CHLiO2 (C2/c); r2SCAN+rVV10 (remark: elastically unstable); C46: 2.3 GPa
triclinic C26H20B2Br2N4O4 (#2); r2SCAN+rVV10 shifted to the HSE06 gap; n(589 nm) at 40° from the b axis: 1.60; n (λ = 589 nm, E at 44° to c): 2.17; n(589 nm) at 48° from the a axis: 2.69
monoclinic AgW6Te6 (#12); r2SCAN+rVV10; Drude plasma energy ħΩ_p: 1.37 eV; vF,rms: 2.65 ×10⁵ m/s; figure of merit ρ0λ: 77.7 ×10⁻¹⁶ Ω m²; lowest plasma frequency ωp: 0.70 eV; maximum plasma frequency: 1.75 eV; ρλ product along the best axis: 57.3 ×10⁻¹⁶ Ω m²
tetragonal ScTiIr2 (#123); r2SCAN meta-GGA; Vzz at the Sc nucleus: -1.53 ×10²¹ V/m²; asymmetry parameter of the electric field gradient at Sc: 0.00; magnitude of CQ(Sc): 8.14 MHz; position of the highest-frequency peak in the scandium NQR spectrum: 1.74 MHz; Vzz at the Ti nucleus: -0.24 ×10²¹ V/m²; asymmetry parameter of the electric field gradient at Ti: 0.00
orthorhombic Y6InAl2 (#71); r2SCAN meta-GGA; C11: 95.0 GPa; C12: 30.1 GPa; C13: 34.1 GPa; C22: 91.4 GPa; C23: 38.8 GPa; C33: 91.5 GPa
Ti3Mo3Ga2 (R32); r2SCAN meta-GGA; Vzz at the Ti nucleus: -1.18 ×10²¹ V/m²; asymmetry parameter of the electric field gradient at Ti: 0.27; magnitude of CQ(Ti): 7.04 MHz; position of the highest-frequency peak in the titanium NQR spectrum: 1.50 MHz; Vzz at the Mo nucleus: 13.9 ×10²¹ V/m²; asymmetry parameter of the electric field gradient at Mo: 0.21
monoclinic Ba4Mg3Zn2 (#12); r2SCAN meta-GGA; saturation magnetic polarisation Js: 0.012 T; spin polarization P at the Fermi energy: -4 %
tetragonal Nb2WGa2 (#127); r2SCAN meta-GGA; L*: 76; a* value: -1; b* value: 2; chroma C*: 2
hexagonal Sc6PdIn2 (#189); r2SCAN meta-GGA; 400–700 nm absorption cross section per volume of a sphere in water in the small-particle limit: 20 μm²/μm³; 700–1350 nm absorption cross section per volume of a sphere in water in the small-particle limit: 6.5 μm²/μm³
tetragonal Cs2KIF8 (#119); r2SCAN meta-GGA; electron effective mass in the ab plane: 6.3 m0; me* along c: 6.4 m0
tetragonal Fe6IrPt (#123); r2SCAN meta-GGA; C11: 269 GPa; C12: 167 GPa; C13: 186 GPa; C33: 251 GPa; C44: 126 GPa; C66: 124 GPa
Mn3FeSe6 (R3); r2SCAN meta-GGA; volume per atom: 21 Å^3/atom
orthorhombic RaPb2S3 (#71); r2SCAN+rVV10; volume per atom: 29 Å^3/atom
trigonal MgO (magnesium oxide) (#156); HSE06 hybrid DFT; calculated direct gap Eg^dir: 5.22 eV; calculated band gap with SOC: 5.22 eV [experiment: MgO (Fm-3m): band gap 7.8 eV (direct); MgO (phase not stated): band gap 7.8 eV (bulk value, approximate)]
hexagonal AgBiO2 (#194); r2SCAN meta-GGA; volume per atom: 18 Å^3/atom
rhombohedral Ta2V3Al (#166); r2SCAN meta-GGA; avg. Bader vol. (Ta): 18.6 Å³; avg. Bader vol. (V): 13.4 Å³; avg. Bader vol. (Al): 12.8 Å³
monoclinic K3Cu2PuCl9 (#12); r2SCAN+U+rVV10; Cu–Cl nearest-neighbor distance: 2.36 Å; Pu–Cl nearest-neighbor distance: 2.62 Å; K–Cl nearest-neighbor distance: 3.14 Å
hexagonal TbCuAl (#189); r2SCAN meta-GGA; Cu–Al nearest-neighbor distance: 2.58 Å; Tb–Cu nearest-neighbor distance: 2.91 Å
trigonal EuTiSbO6 (#149); r2SCAN meta-GGA; width of the fully spin-polarized energy window below the VBM: 0.30 eV; onset of opposite-spin states above the bottom of the conduction band: 2.62 eV
tetragonal SrMg2PtZn (#107); r2SCAN meta-GGA; Vzz at the Sr nucleus: 4.85 ×10²¹ V/m²; asymmetry parameter of the electric field gradient at Sr: 0.00; magnitude of CQ(Sr): 35.8 MHz; position of the highest-frequency peak in the strontium NQR spectrum: 5.96 MHz; Vzz at the Mg nucleus: -1.08 ×10²¹ V/m²; asymmetry parameter of the electric field gradient at Mg: 0.67
monoclinic Rb2Cd2PdBr8 (#12); r2SCAN+rVV10; volume per atom: 30 Å^3/atom
ErCuP2 (Pnma); r2SCAN meta-GGA; spectral reflectance R(λ) at 450 nm: 44 %; spectral reflectance R(λ) at 550 nm: 44 %; spectral reflectance R(λ) at 633 nm: 42 %; spectral reflectance R(λ) at 650 nm: 42 %
YPt6Al (P4/mmm); r2SCAN meta-GGA; L*: 80; a* value: 1; b* value: -5; chroma C*: 5
La8NiCu2 (C2/m); r2SCAN meta-GGA; E_form: -0.1 eV atom⁻¹